{"formula": "gas-phase dissociation GaH2Et⁻ → GaH2⁻ + C2H5", "xc": "ωB97M-V//ωB97X-D3(BJ)", "remark": "not checked against measurements", "E_diss at 0 K [eV]": 1.91}
{"formula": "freestanding HfO2 membrane with (001) faces and 6 cation layers, derived from the polar oIII polymorph (Pca2_1)", "case": "polar axis c, 1×2 cell, with 2 × (OH⁻ added on the positive face and H⁺ added on the negative face), doped with 1 Nb for Hf and 1 N for O per 52 Å² cell, dopants in the outermost cation layer at the polarization's positive face", "xc": "PBEsol on r2SCAN+rVV10 geometries", "remark": "the same calculation in r2SCAN+rVV10 missed its lab check; includes a lasting rearrangement of the host", "segregation energy from the film's middle (negative if favorable) [eV per Nb]": -1.101}
{"formula": "N2 molecule at an interstitial site in amorphous InGaZnO with an In:Ga:Zn ratio of 4:1:1", "case": "at a site beside a void where it rests at charge 0 as an N2 molecule, with N bonded to In at 2.41 Å, and N bonded to no metal, Fermi level at the conduction band minimum, against N2 gas", "xc": "DFT-HSE06", "remark": "a learned potential made the glass; not checked against measurements; without dispersion; one site in one model", "energy required to form the defect in charge state 0 [eV]": 1.03}
{"formula": "the reaction CH2C(CH)CH2* → CH2C(C)CH2* + H* on Ru(10-11)", "xc": "RPBE//rev-vdW-DF2", "forward barrier Ea,fwd, referenced to the adsorbed reactant [eV]": 0.22}
{"formula": "AlN (aluminum nitride)", "sg": "P6_3mc", "case": "ordered alloy with Ga substituting for 1 of 2 Al atoms, wurtzite structure, neutral AlGaN2 cell of symmetry P3m1, Ga fills whole (0001) planes, in tension along [0001], other stresses relaxed", "xc": "RPBE", "remark": "not checked against measurements; earlier instabilities weren't tested", "theoretical tensile strength, taken at the first true-stress peak [GPa]": 30.4, "engineering strain corresponding to the ideal tensile strength [%]": 13.5, "relative change in theoretical tensile strength σth vs. the pure host [%]": -14.5}
{"formula": "hydroxylated monoclinic ZrO2(-111), with 4.5 bridging OH per nm²", "case": "C atom (in C3H5O2; bonded to 2 O and C) of reacted EtCOOH (split into C3H5O2 (on Zr) and H (on O)), coverage 0.75 per nm²", "xc": "r2SCAN+rVV10", "remark": "other products may be lower", "minimum bond distance r_min(C–O) [Å]": 1.25, "largest bond length d(C–O) [Å]": 1.29, "bond length d(C-C) [Å]": 1.51, "height above the topmost non-hydrogen atom of the adsorbate-free surface [Å]": 1.4}
{"formula": "AlSb (aluminum antimonide)", "sg": "F-43m", "case": "Mg_Al center, charge -1, no free-carrier scattering, 1e20 defects/cm³, 300 K, relaxation-time approximation", "xc": "r2SCAN + T-matrix and Boltzmann transport", "remark": "this method missed its lab check on dopants that give free carriers; the defect's scattering is probably a little low", "50% accumulation frequency of the lattice thermal conductivity [THz]": 1.4, "phonon MFP at 50% thermal conductivity accumulation [nm]": 260}
{"formula": "pair of neutral He and Al atoms in vacuum", "case": "lowest electronic state found, relative to the separate atoms", "xc": "scalar-relativistic Hartree-Fock", "remark": "not checked against measurements", "potential energy of interaction with the atoms 0.6 Å apart [eV]": 67.28, "potential energy of interaction with the atoms 0.7 Å apart [eV]": 41.40, "potential energy of interaction with the atoms 0.8 Å apart [eV]": 25.68, "potential energy of interaction with the atoms 0.9 Å apart [eV]": 16.15, "potential energy of interaction with the atoms 1 Å apart [eV]": 10.37, "potential energy of interaction with the atoms 1.1 Å apart [eV]": 6.842}
{"formula": "amorphous Ta2O5 with 4.7 OH/nm²", "case": "reaction [C4H9S]* + HfCl4 → Cl* + [C4H9S]HfCl3 at a full inhibitor layer of butanethiol (bound by BuSH + OH* → C4H9S* + H2O; 3.1 per nm²), 1.27 nm² cell, gas at 10 Pa", "xc": "transition-state theory on ωB97M-V//r2SCAN+rVV10", "remark": "not checked against measurements; a lower path may exist; from a constrained structure, not a true saddle; one patch of a glass that a learned potential made; the products lie above the transition state; the slab has a lower form; the top may be a constrained point on the way into the layer; with estimated vibrations", "log k (base 10, k in s⁻¹) for the surface reaction from the adsorbed state at 250 °C": 0.4}
{"formula": "pair of neutral Cs and Au atoms in vacuum", "case": "lowest electronic state found, head-on collision, by centre-of-mass energy", "xc": "scalar-relativistic LDA", "remark": "not checked against measurements", "turning-point distance for a collision energy of 1000 eV [Å]": 0.778, "turning-point distance for a collision energy of 3000 eV [Å]": 0.573}
{"formula": "amorphous InGaZnO4", "case": "O atom (bonded to 2 In, 1 Ga and 1 Zn at 1.97 to 2.54 Å), defect-free, quenched sample 5", "xc": "DFT-r2SCAN", "remark": "such values missed their lab check; a learned potential made the glass", "oxygen-17 quadrupolar coupling C_Q [MHz]": 1.72, "EFG asymmetry parameter η": 0.84}
{"formula": "Lu-doped wurtzite Al0.75Sc0.25N with Lu on 2.08% of cation sites", "case": "stress-free, one quasi-random Al35Sc12LuN48 cell", "xc": "DFT-PBEsol", "remark": "the same calculation in r2SCAN+rVV10 missed its lab check", "ε∞ perpendicular to c": 5.27, "ε∞ parallel to c": 5.53}
{"formula": "bond scission of adsorbed SiHCH3 that gives CH3* and SiH* on the Si-terminated (111) surface of NiSi2", "xc": "harmonic transition-state theory on r2SCAN+rVV10//rev-vdW-DF2", "remark": "the same calculation in rev-vdW-DF2 missed its lab check on barriers", "log10 of the forward rate constant in s⁻¹ at 200 °C": -1.5, "log10 of the forward rate constant in s⁻¹ at 300 °C": 0.9, "log10 of the forward rate constant in s⁻¹ at 400 °C": 2.7, "log10(k_rev/s⁻¹) at 300 °C, per site at unit coverages": -1.3}
{"formula": "Al(GeH3)Cl2 → AlCl2 + GeH3 (gas phase)", "xc": "ωB97M-V//ωB97X-D3(BJ)", "remark": "not checked against measurements", "bond dissociation energy (BDE) at 0 K [eV]": 2.97}
{"formula": "the second transition state in the aqueous cleavage of the B-O bond of B(OH)2-OB(OH)2 (a cluster model of B2O3) by acid hydrolysis with H3O⁺", "case": "3 further explicit waters, etchant at 1 mol/L, associative path; at this point: H transfer", "xc": "ωB97M-V/SMD//B3LYP-D4", "Wiberg bond order (WBO) of the boron–oxygen bond to the leaving group": 0.61, "central B atomic charge (IAO) [e]": 0.93, "IAO partial charge of the leaving oxygen atom [e]": -0.68}
{"formula": "Ru interstitial in a-SiBCN with 8% H", "case": "mean over cells' lowest sites", "xc": "PBEsol on r2SCAN geometries", "remark": "not checked against measurements; the glass is a bond-switching model; the guest binds to a flaw of the glass in some cells; charge or spin leaves the guest in some cells", "E(2+/+) - E_VBM [eV]": 0.29, "E(+/0) - E_VBM [eV]": 0.35}